Simulation summary

| Crystal | Space group | Case | Method | Remark | Net spin moment of the cell [μB] | Largest spin moment on one atom [μB] |
|---|---|---|---|---|---|---|
| BaCaF4 | R-3m | Lu substituting for Ba, 1 in 4 | PBE | - | 1 | 0.079 |
| NiCoVSi3 | R3m | Co_{Si}^{0} center (next to 3 Co and 1 Ni), 24-atom supercell | PBEsol | - | 1 | 0.913 |
| ZnMg2O3 | C2/m | Au_{Mg} center (site 1 of 2), site fraction 1/12 | mBJ | - | 1 | 0.512 |
| GaS | - | Pb_{Ga} center in a sheet, site fraction 1/18 | PBEsol | doubtful: the moment doesn't fit the electron count, so bands are partly filled on this k-mesh | 0.500 | 0.055 |
| β-Si3N4 | - | Ga_{Si} center, site fraction 1/12 | RPBE | doubtful | 0.356 | 0.066 |
| Al2InSc2N5 | R-3m | Zn_{Al} center, site fraction 1/8 | PBE | - | 0.936 | 0.123 |
| MgCsF3 | Pm-3m | In_{Mg} center, 25% In doping | r2SCAN | - | 0.999 | 0.497 |
| HfSe2 | P-3m1 | Br_{Se} center, 5.56% Br doping, -0.75% biaxial strain in the (0001) plane | PBE+D3(BJ) | doubtful | 0.127 | 0.009 |